{"compound": "MgSnO3", "space_group": "R32", "system": "-1.2% uniaxial strain along [11-20]", "method": "DFT-PBEsol", "mean transverse strain [%]": 0.371}
{"compound": "Ta5P6", "space_group": "P63/mcm", "system": "+3% uniaxial strain along [11-20]", "method": "DFT-PBE", "mean transverse strain [%]": -0.764}
{"compound": "CsKHCl", "space_group": "#99", "system": "under uniaxial strain of +2.4% in the [001] direction", "method": "DFT-PBEsol", "mean transverse strain [%]": -0.449}
{"compound": "LiNbO3-type MgSiO3", "system": "under uniaxial strain of -3% in the [0001] direction", "method": "DFT-PBE", "mean transverse strain [%]": 0.547}
{"compound": "TiVO4", "space_group": "#113", "system": "under uniaxial strain of +2% in the [110] direction", "method": "DFT-PBEsol", "mean transverse strain [%]": -0.219}
{"compound": "MoFeCo2P2", "space_group": "#189", "system": "under uniaxial strain of +1% in the [0001] direction", "method": "DFT-PBE", "mean transverse strain [%]": -0.277}
{"compound": "Ca2TiSiO6", "space_group": "P4/mmm", "system": "+0.5% uniaxial strain along [110]", "method": "DFT-PBEsol", "mean transverse strain [%]": -0.112}
{"compound": "ordered In0.5Al0.5P0.5Sb0.5", "space_group": "#160", "system": "under uniaxial strain of +2% in the [11-20] direction", "method": "DFT-PBE", "mean transverse strain [%]": -0.493}
{"compound": "ordered Sn0.25Si0.25Ge0.5", "space_group": "#156", "system": "under uniaxial strain of +1.5% in the [11-20] direction", "method": "DFT (LDA)", "mean transverse strain [%]": -0.339}
{"compound": "MgFeO3", "space_group": "#148", "system": "under uniaxial strain of -1% in the [0001] direction", "method": "DFT-PBEsol", "mean transverse strain [%]": 0.269}
{"compound": "Sn5STe4", "space_group": "I4/mmm", "system": "+0.75% uniaxial strain along [001]", "method": "DFT-PBE", "mean transverse strain [%]": -0.050}
{"compound": "Mg2ZnO3", "space_group": "#187", "system": "under uniaxial strain of +2.4% in the [1-100] direction", "method": "DFT-PBE", "mean transverse strain [%]": -0.892}
{"compound": "ordered In0.75Al0.25P0.5Sb0.5", "space_group": "#160", "system": "under uniaxial strain of +1% in the [11-20] direction", "method": "DFT-PBEsol", "mean transverse strain [%]": -0.302}
{"compound": "Sr2CuO2I2", "space_group": "#139", "system": "under uniaxial strain of -1.6% in the [110] direction", "method": "PBE+D3(BJ)", "mean transverse strain [%]": 0.503}
{"compound": "BaPbZr2O6", "space_group": "P4/mmm", "system": "-1.5% uniaxial strain along [110]", "method": "DFT-PBEsol", "mean transverse strain [%]": 0.436}
{"compound": "KSnS2", "space_group": "#166", "system": "under uniaxial strain of +1% in the [0001] direction", "method": "DFT-PBEsol", "mean transverse strain [%]": -0.338}
{"compound": "6H-ZnSe", "system": "under uniaxial strain of -1.5% in the [1-100] direction", "method": "DFT-PBEsol", "mean transverse strain [%]": 0.454}
{"compound": "AuCuSn2", "space_group": "#156", "system": "under uniaxial strain of +1% in the [0001] direction", "method": "DFT-r2SCAN", "mean transverse strain [%]": -0.260}
{"compound": "AgCuSe", "space_group": "#129", "system": "under uniaxial strain of +0.5% in the [110] direction", "method": "DFT-PBEsol", "mean transverse strain [%]": -0.218}
{"compound": "Sr2NbTiO6", "space_group": "#123", "system": "under uniaxial strain of -1% in the [001] direction", "method": "DFT-PBE", "mean transverse strain [%]": 0.212}
{"compound": "Zn2SeTe", "space_group": "R3m", "system": "-2% uniaxial strain along [0001]", "method": "DFT-PBEsol", "mean transverse strain [%]": 0.514}
{"compound": "YGaAl2N4", "space_group": "#111", "system": "under uniaxial strain of +1% in the [001] direction", "method": "DFT-PBEsol", "mean transverse strain [%]": -0.392}
{"compound": "Y2SiWO8", "space_group": "#82", "system": "under uniaxial strain of +0.5% in the [001] direction", "method": "DFT-PBEsol", "mean transverse strain [%]": -0.112}
{"compound": "NiMn", "space_group": "#123", "system": "under uniaxial strain of -1.5% in the [001] direction", "method": "DFT-PBEsol", "mean transverse strain [%]": 0.639}
{"compound": "SnPt2Se6", "space_group": "#164", "system": "under uniaxial strain of -2.4% in the [1-100] direction", "method": "PBE+D3(BJ)", "mean transverse strain [%]": 1.054}
{"compound": "ordered Hf0.5Zr0.5O2", "space_group": "#115", "system": "under uniaxial strain of +2.4% in the [001] direction", "method": "DFT-PBEsol", "mean transverse strain [%]": -0.249}
{"compound": "TiTaRu2", "space_group": "#123", "system": "under uniaxial strain of +2% in the [001] direction", "method": "DFT-PBE", "mean transverse strain [%]": -0.771}
{"compound": "Pt3Pb2TeS", "space_group": "#160", "system": "under uniaxial strain of -1% in the [0001] direction", "method": "DFT-PBE", "mean transverse strain [%]": 0.575}
{"compound": "PdCoOSe", "space_group": "#160", "system": "under uniaxial strain of -0.75% in the [0001] direction", "method": "DFT-PBEsol", "mean transverse strain [%]": 0.365}
{"compound": "SnSeTe", "space_group": "#156", "system": "under uniaxial strain of -0.75% in the [1-100] direction", "method": "PBE+D3(BJ)", "mean transverse strain [%]": 0.267}
{"compound": "MnFeNi", "space_group": "#107", "system": "under uniaxial strain of +0.75% in the [001] direction", "method": "DFT-PBE", "remark": "not the ground state", "mean transverse strain [%]": -0.209}
{"compound": "MoN", "space_group": "#194", "system": "under uniaxial strain of -4.5% in the [0001] direction", "method": "DFT-PBE", "mean transverse strain [%]": 1.334}